Computed values

ordered Ge0.5Sn0.5O2 (No. 65) was studied in BLYP, where its formation energy from the elements equals -1.51 eV per atom. Within SevenNet-l3i5 (machine-learned potential), IrCo2 (P-3m1) is found to have a formation energy from the elements of 0.03 eV per atom. Zr2V3Au3 (No. 193) was studied in GGA-PBE, where its formation energy from the elements equals 0.06 eV per atom. Within MS2, CoNi3Si4 (R3) (remark: doubtful: it includes the strain energy of another functional's geometry) is found to have a formation energy from the elements of -0.35 eV per atom. CdCo2SnO6 (R3) was studied in GGA-PBEsol, where its formation energy from the elements equals -1.21 eV per atom. Within vdW-DF2, NbPtSe2Te2 (No. 10) (remark: doubtful: it includes the strain energy of another functional's geometry) is found to have a formation energy from the elements of -0.18 eV per atom. Within PET-OMat-S (machine-learned potential), B5NP4 (No. 8) is found to have a formation energy from the elements of -0.36 eV per atom. GaAl (Cmmm) was studied in PET-OMAD-S (machine-learned potential), where its formation energy from the elements equals 0.06 eV per atom. ZrNbSi2 (No. 26) was studied in PET-OMat-S (machine-learned potential), where its formation energy from the elements equals -0.75 eV per atom. ordered ZnS0.5Se0.5 (No. 160) was studied in GGA-PBEsol, where its formation energy from the elements equals -0.73 eV per atom. Within PET-MAD-S 1.6 (machine-learned potential), a two-dimensional structure of MoReSe4 is found to have a formation energy from the elements of -0.46 eV per atom. Mn6PbGe (No. 123) was studied in GGA-PBE (remark: not the ground state), where its formation energy from the elements equals 0.23 eV per atom. C11b Cr2Al (No. 139) was studied in GGA-PBEsol, where its formation energy from the elements equals -0.12 eV per atom. Experiment gives Cr2Al (I4/mmm) a formation enthalpy of -32.7 kJ/mol (C11). Ga3P2As (No. 44) was studied in r²SCAN, where its formation energy from the elements equals -0.50 eV per atom. Within AM05, ordered W0.5Mo0.5N (No. 156) is found to have a formation energy from the elements of -0.35 eV per atom. Within GGA-PBE, ordered Ta0.75Nb0.25Al (No. 139) is found to have a formation energy from the elements of -0.24 eV per atom. Within GGA-PBE, MgYGaO4 (I4mm) is found to have a formation energy from the elements of -2.41 eV per atom. Pb2Zn3S4Se (No. 44) was studied in GGA-PBE, where its formation energy from the elements equals -0.58 eV per atom. MnZnTe2 (No. 166) was studied in MACE-MPA-0 (machine-learned potential), where its formation energy from the elements equals -0.18 eV per atom. Within r²SCAN, Au3Sb (No. 187) (remark: doubtful: it includes the strain energy of another functional's geometry) is found to have a formation energy from the elements of 0.19 eV per atom. LiCo6P4 (No. 187) was studied in GGA-PBE, where its formation energy from the elements equals -0.63 eV per atom. ScInO3 (No. 9) was studied in MACE-MPA-0 (machine-learned potential), where its formation energy from the elements equals -2.60 eV per atom. Within PET-OMAD-S (machine-learned potential), InB3P4 (No. 160) is found to have a formation energy from the elements of -0.16 eV per atom. Ru2Si5 (No. 123) was studied in PBE+D2 (remark: doubtful: it includes the strain energy of another functional's geometry), where its formation energy from the elements equals -0.23 eV per atom. Within PET-OMat-S (machine-learned potential), VCo2Ge (No. 225) is found to have a formation energy from the elements of -0.24 eV per atom. Within GGA-PBE, TaNb2N3 (No. 71) is found to have a formation energy from the elements of -0.96 eV per atom. Within PBE+U, Pr2Mn3Sb3O14 (No. 12) is found to have a formation energy from the elements of -2.44 eV per atom. A two-dimensional structure of TaMoS4 was studied in r²SCAN+rVV10 (remark: doubtful: it includes the strain energy of another functional's geometry), where its formation energy from the elements equals -1.08 eV per atom. CuSnAl (Fmmm) was studied in GGA-PBEsol, where its formation energy from the elements equals 0.00 eV per atom. Within PET-OMAD-S (machine-learned potential), MoSiC2 (No. 46) is found to have a formation energy from the elements of 0.32 eV per atom. Within r²SCAN, RbFeCl4 (No. 123) (remark: doubtful: it includes the strain energy of another functional's geometry) is found to have a formation energy from the elements of -1.43 eV per atom. WCoGe (No. 189) was studied in LDA (remark: doubtful: it includes the strain energy of another functional's geometry), where its formation energy from the elements equals -0.02 eV per atom.